Computed values

TlGa₂I₃ in P2₁/m, No. 11, (013) surface / r2SCAN+rVV10 / ionization potential (IP) 5.48 eV
TaNb₂B₃O₁₂ in I4₁/amd, No. 141, (103) surface / r2SCAN / ionization potential (IP) 7.46 eV
InAl₂BiSb₂ in P4̄m2, No. 115, (116) surface / r2SCAN+rVV10 / ionization potential (IP) 4.79 eV
Ca₂Ge₃O₈ in C2/m, No. 12, (311̄) surface / r2SCAN / ionization potential (IP) 6.77 eV
ZB GaAs, (110) surface / r2SCAN+rVV10 / ionization potential (IP) 5.16 eV [observed: ionisation energy = 5.47 eV (single crystal, (110) face, cleaved surface, photoelectric yield spectra)]
AlSb in Pm3̄n, No. 223, (111) surface / r2SCAN / ionization potential (IP) 5.24 eV [observed: AlSb (F-43m): ionisation energy = 5.2 eV]
AcHO in F4̄3m, No. 216, (110) surface / r2SCAN / ionization potential (IP) 4.29 eV
AuScO₂ in R3̄m, No. 166, (011̄2) surface / r2SCAN / ionization potential (IP) 5.07 eV
Po₂Te₃ in P3₁21, No. 152, (101̄0) surface / r2SCAN+rVV10 / ionization potential (IP) 4.84 eV
SrZrN₂ in R3̄m, No. 166, (101̄4) surface / r2SCAN / ionization potential (IP) 2.98 eV
ordered GeSe₀.₈₇₅S₀.₁₂₅ in P1̄, No. 2, (001) surface / r2SCAN+rVV10 / ionization potential (IP) 5.04 eV
tetragonal scheelite BiVO4 in I41/a, (101) surface / r2SCAN / ionization potential (IP) 6.30 eV
Cd₃InAsS₃ in P3m1, No. 156, (112̄0) surface / r2SCAN+rVV10 / ionization potential (IP) 5.72 eV
Cs₂Pd₃SnSe₆ in R3̄m, No. 166, (0001) surface / r2SCAN+rVV10 / ionization potential (IP) 3.26 eV
GaSCl in Pmn21, (010) surface / r2SCAN+rVV10 / ionization potential (IP) 7.95 eV
Lu2CdO4 in Fd-3m, (100) surface / r2SCAN / ionization potential (IP) 4.92 eV
CrNbO4 in Pbcn, (001) surface / r2SCAN+U / ionization potential (IP) 6.99 eV
tolovkite (IrSbS) in P2₁3, No. 198, (100) surface / r2SCAN+D4 / ionization potential (IP) 5.10 eV
monoclinic FeNbO₄ in P2/c, No. 13, (010) surface / r2SCAN+U / ionization potential (IP) 7.19 eV
rhombohedral Lu6MoO12 in R-3, (0001) surface / r2SCAN / ionization potential (IP) 6.04 eV
Y₄Zr₃O₁₂ in C2/m, No. 12, (112̄) surface / r2SCAN / ionization potential (IP) 6.16 eV
ZrSnTe₃ in Fddd, No. 70, (111) surface / r2SCAN / ionization potential (IP) 5.13 eV
Pb4La2O7 in P-1, (001) surface / r2SCAN / ionization potential (IP) 4.94 eV
MgCo₂O₄ in Pnma, No. 62, (100) surface, treated as non-magnetic / r2SCAN / ionization potential (IP) 4.50 eV
TeO2 in Pbcn, (110) surface / r2SCAN / ionization potential (IP) 6.16 eV
BeGa₂SnAs₄ in I4̄2m, No. 121, (102) surface / r2SCAN / ionization potential (IP) 5.17 eV
CdSe in P42/mnm, (100) surface / r2SCAN / ionization potential (IP) 6.06 eV [observed: CdSe (wurtzite, P63mc): ionisation energy = 6.62 eV (photothreshold)]
BeInAsTe in R3m, No. 160, (112̄0) surface / r2SCAN+rVV10 / ionization potential (IP) 4.88 eV
ordered Mg₀.₂₅Cd₀.₇₅Sb₂ in C222, No. 21, (100) surface / r2SCAN+rVV10 / ionization potential (IP) 4.70 eV
In3Al2BiSb4 in R3m, (11-20) surface / r2SCAN+rVV10 / ionization potential (IP) 4.79 eV
Al₂SiAs₂Se₂ in P4̄2m, No. 111, (100) surface / r2SCAN+rVV10 / ionization potential (IP) 5.48 eV
BeAl₂SiAs₄ in I4̄2m, No. 121, (102) surface / r2SCAN / ionization potential (IP) 5.48 eV